Computed values

A (101)-oriented surface of F₆VZn₂ [P4₂/mnm, #136] was studied in r2SCAN+U, where its surface energy σ equals 0.7 J m⁻².